Computed values

RPBE gives GaPdEr (101) [Pnma] (remark: on (101), next to Er, at a higher saddle than the lowest, with the bond at 1.50 Å) a DFT-RPBE transition state energy for dissociative chemisorption of O2 of -3.32 eV.

RPBE predicts that the (100) surface of Pd5B2 [C2/c] (remark: on (100), nearest to B, at a higher saddle than the lowest, with the bond at 1.26 Å) has a DFT-RPBE transition state energy for dissociative chemisorption of O2 of 0.42 eV.

RPBE predicts that Zn6Ag6Mg (13-41) [R-3] (remark: on (13−41), next to Zn, at a higher saddle than the lowest, with the bond at 1.52 Å) has a DFT-RPBE transition state energy for dissociative chemisorption of O2 of -0.735 eV.

RPBE predicts that PbPt5Si (001) [P4/mmm] (remark: on the Pt side of (001), next to Pt) has a DFT-RPBE transition state energy for dissociative chemisorption of O2 of -0.05 eV and a DFT-RPBE energy of side-by-side O2 dissociation products of -0.68 eV.

RPBE predicts that the (410) surface of Pt2Ge3 [Pnma] (remark: on (410), nearest to Ge and Pt, at a higher saddle than the lowest, with the bond at 1.36 Å) has a DFT-RPBE transition state energy for dissociative chemisorption of O2 of -0.25 eV.